First-principles data

Calculations on Sc2LuS3 (P-3m1, trigonal) with r2SCAN meta-GGA yield a mass per unit volume of 5.479 g/cm³, an average nearest-neighbor distance of 2.622 Å, a lattice constant a of 3.726 Å, a c of 9.102 Å and a ⟨d_NN⟩ (Lu site, 6-fold coordination) of 2.667 Å.

Calculations on chalcopyrite silver aluminum diselenide with r2SCAN meta-GGA yield a mass per unit volume of 4.947 g/cm³, an average nearest-neighbor distance of 2.462 Å, a lattice constant a of 5.997 Å, a c of 10.93 Å and a shortest interatomic distance involving Ag of 2.662 Å. When AgAlSe2 (I-42d) is measured, the density is 5.07 g/cm³ (chalcopyrite, X-ray) and a = 5.968, c = 10.77 Å (chalcopyrite, 298 K).

Calculations on SnPt2 (I4/mmm, tetragonal) with r2SCAN meta-GGA yield a mass per unit volume of 14.61 g/cm³, an average nearest-neighbor distance of 2.706 Å, a lattice constant a of 3.957 Å, a c of 7.385 Å and a ⟨d_NN⟩ (Sn site, 8-fold coordination) of 2.706 Å.

Calculations on CoSrF6 (R-3m, rhombohedral) with r2SCAN meta-GGA yield a mass per unit volume of 4.292 g/cm³, an average nearest-neighbor distance of 1.946 Å, a lattice constant a of 7.131 Å, a c of 6.866 Å and a ⟨d_NN⟩ (Sr site, 12-fold coordination) of 2.696 Å.

Calculations on InGa2N2As (Imm2) with r2SCAN meta-GGA yield a mass per unit volume of 6.308 g/cm³, an average nearest-neighbor distance of 2.088 Å, a lattice constant a of 3.201 Å, a length of lattice vector b of 11.63 Å, a c of 5.051 Å and a ⟨d_NN⟩ (N site, 4-fold coordination) of 2.027 Å.

Calculations on Ni2ZrSc (Fm-3m, cubic) with r2SCAN meta-GGA yield a mass per unit volume of 6.588 g/cm³, an average nearest-neighbor distance of 2.748 Å, a lattice constant a of 6.347 Å and a ⟨d_NN⟩ (Ni site, 8-fold coordination) of 2.748 Å.

With HSE06 hybrid DFT, we obtain for Ag3NO3S (R3c) a mass per unit volume of 5.776 g/cm³, an average nearest-neighbor distance of 1.740 Å, a lattice constant a of 8.411 Å, a c of 11.76 Å and a mean S–neighbor distance (4 nearest neighbors) of 1.507 Å.

Calculations on MgCuAl4 (C2/m) with r2SCAN meta-GGA yield a mass per unit volume of 3.389 g/cm³, an average nearest-neighbor distance of 2.737 Å, a lattice constant a of 4.980 Å, a length of lattice vector b of 8.396 Å, a c of 4.876 Å and an interaxial angle β in the conventional cell of 109.8 °.

Calculations on CsNO2 (Cm) with r2SCAN meta-GGA yield a mass per unit volume of 3.100 g/cm³, an average nearest-neighbor distance of 1.716 Å, a c of 4.899 Å, an interaxial angle β in the conventional cell of 117.3 ° and a ⟨d_NN⟩ (Cs site, 7-fold coordination) of 3.167 Å. In experiments on CsNO2 (cubic, Pm-3m), the density is 3.5 g/cm³.

With r2SCAN meta-GGA, we obtain for AlReGe (P4/nmm, tetragonal) a mass per unit volume of 11.05 g/cm³, an average nearest-neighbor distance of 2.616 Å, a lattice constant a of 3.246 Å, a c of 8.155 Å and a ⟨d_NN⟩ (Ge site, 10-fold coordination) of 2.678 Å.

Calculations on ordered In0.6Ga0.4N (R3m, rhombohedral) with r2SCAN meta-GGA yield a mass per unit volume of 6.622 g/cm³, an average nearest-neighbor distance of 2.038 Å, a lattice constant a of 3.390 Å, a c of 41.87 Å and a ⟨d_NN⟩ (N site, 4-fold coordination) of 2.084 Å.

With r2SCAN meta-GGA, we obtain for rhombohedral KNbO3 (R3m) a mass per unit volume of 4.594 g/cm³, a lattice constant a of 5.681 Å and a c of 6.985 Å. Measurements on KNbO3 (Amm2) find a density of 4.59 g/cm³ (298 K).

With r2SCAN meta-GGA, we obtain for InYSe3 (Pnma, orthorhombic) a mass per unit volume of 5.765 g/cm³, an average nearest-neighbor distance of 2.721 Å, a lattice constant a of 7.392 Å, a length of lattice vector b of 10.15 Å, a c of 6.768 Å and an average Se-site bond length (first coordination sphere) of 2.799 Å.

Calculations on Zr4CuGaC2 (P-6m2) with r2SCAN meta-GGA yield a mass per unit volume of 6.590 g/cm³, an average nearest-neighbor distance of 2.449 Å, a lattice constant a of 3.330 Å, a c of 13.70 Å and a ⟨d_NN⟩ (Zr site, 3-fold coordination) of 2.314 Å.

Calculations on AgTi6Sb2 (P-62m, hexagonal) with r2SCAN meta-GGA yield a mass per unit volume of 6.415 g/cm³, an average nearest-neighbor distance of 2.715 Å, a lattice constant a of 7.332 Å, a c of 3.550 Å and a ⟨d_NN⟩ (Ag site, 6-fold coordination) of 2.587 Å.

Calculations on ordered Mg0.5Hg0.5Se (I-42d, tetragonal) with r2SCAN meta-GGA yield a mass per unit volume of 5.712 g/cm³, an average nearest-neighbor distance of 2.599 Å, a lattice constant a of 6.042 Å, a c of 12.19 Å and a ⟨d_NN⟩ (Se site, 4-fold coordination) of 2.625 Å.

Calculations on Ca2AuN (R3m) with HSE06 hybrid DFT yield a mass per unit volume of 5.894 g/cm³, an average nearest-neighbor distance of 2.610 Å, a lattice constant a of 3.631 Å, a c of 21.55 Å and a ⟨d_NN⟩ (Ca site, 3-fold coordination) of 2.434 Å.

Calculations on Mn4BC (I422, tetragonal) with r2SCAN meta-GGA yield a mass per unit volume of 7.995 g/cm³, an average nearest-neighbor distance of 2.101 Å, a mean B–neighbor distance (10 nearest neighbors) of 2.108 Å and a mean C–neighbor distance (10 nearest neighbors) of 2.108 Å.

Calculations on AgLaRb2I6 (P-3m1, trigonal) with r2SCAN meta-GGA yield a mass per unit volume of 4.346 g/cm³, an average nearest-neighbor distance of 3.292 Å, a lattice constant a of 8.490 Å, a c of 7.217 Å and a ⟨d_NN⟩ (Rb site, 12-fold coordination) of 4.282 Å.

Calculations on AgGaTe2 (silver gallium ditelluride) (P1, triclinic) with DFT (PBEsol) yield a mass per unit volume of 6.107 g/cm³, an average nearest-neighbor distance of 2.638 Å, a lattice constant a of 4.228 Å, a length of lattice vector b of 7.707 Å, a c of 7.996 Å and a mean Ag–neighbor distance (4 nearest neighbors) of 2.764 Å. In experiments on AgGaTe2 (chalcopyrite, I-42d), the density is 6.05 g/cm³ (X-ray).

With r2SCAN+D3(BJ), we obtain for NbOIBr2 (C2, monoclinic) a mass per unit volume of 4.636 g/cm³, an average nearest-neighbor distance of 2.279 Å, a lattice constant a of 14.19 Å, a length of lattice vector b of 3.896 Å, a c of 12.13 Å and an interaxial angle β in the conventional cell of 122.3 °.

With r2SCAN meta-GGA, we obtain for AlAu5Cd (P4/mmm, tetragonal) a mass per unit volume of 14.66 g/cm³, an average nearest-neighbor distance of 2.693 Å, a lattice constant a of 4.258 Å, a c of 7.022 Å and a ⟨d_NN⟩ (Cd site, 12-fold coordination) of 2.966 Å.

Calculations on Cu2ZnPbS4 (I-42m) with r2SCAN meta-GGA yield a mass per unit volume of 5.306 g/cm³, an average nearest-neighbor distance of 2.340 Å, a lattice constant a of 5.511 Å, a c of 10.88 Å and a ⟨d_NN⟩ (Pb site, 4-fold coordination) of 2.601 Å.

With r2SCAN meta-GGA, we obtain for Al9Nb2Ti (Fmmm, orthorhombic) a mass per unit volume of 4.190 g/cm³, an average nearest-neighbor distance of 2.699 Å, a lattice constant a of 5.417 Å, a length of lattice vector b of 8.584 Å, a c of 16.24 Å and a mean Ti–neighbor distance (12 nearest neighbors) of 2.815 Å.